Calculated properties

InTiTaO6 [P-31c]
functional: DFT (r2SCAN)
5s orbital population per In atom (occupied states): 0.5
occupied In 5s band centre relative to the VBM: -5.05 eV
5p orbital population per In atom (occupied states): 0.7
occupied In 5p band centre relative to the VBM: -3.58 eV
3d orbital population per Ti atom (occupied states): 1.9
occupied Ti 3d band centre relative to the VBM: -3.02 eV